When InK₂Sr (P4/mmm, No. 123) is calculated with DFT-PBEsol, the resistivity times mean free path, ρλ (along c) is 22.29 10⁻¹⁶ Ω m².
When A15 Mo₃Sn (Pm-3n, No. 223) is calculated with HISS, the density of states within about 0.2 eV of the Fermi level is 0.462 states/eV per atom.
When CsNO₂ (Imm2, No. 44) is calculated with DFT-PBEsol (remark: doubtful), the electron effective mass is 3.83 electron masses.
When rhombohedral S₂W is calculated with GFN1-xTB (tight binding) (remark: doubtful: it relaxed to a cell whose proportions differ from the given one's by over 8%), the computed smallest direct gap is 2.160 eV. Experimentally, it has a smallest direct gap of 2.06 eV (3R, 77 K, A exciton transition energy, exciton binding not added).
When CoGe₂Hf (P4/nmm, No. 129) (under biaxial strain of +3% in the (110) plane) is calculated with PET-OMat-S (machine-learned potential) (remark: without LO-TO splitting), the highest zone-center phonon is 287 cm⁻¹.
When Ca₃Hg₈Sr (Cm, No. 8) is calculated with DFT (r2SCAN) (remark: doubtful: the reference from which the result counts may be unsound), the energy of mixing from CaHg2 and SrHg2 in the Imma structure is 7.464 meV/atom.
When Ga₄SeTe₃ (P3m1, No. 156) (6 GPa) is calculated with r2SCAN+D3(BJ) (remark: without LO-TO splitting), the highest zone-center phonon is 323 cm⁻¹.
When Ge5S2Se3 (I4/mmm) is calculated with DFT (r2SCAN), the density is 5.187 g/cm³, the mean distance to the nearest neighbour is 2.688 Å, the lattice constant a is 3.918 Å, the lattice constant c is 27.70 Å and the mean distance from the Ge site to its 6 nearest neighbours is 2.770 Å.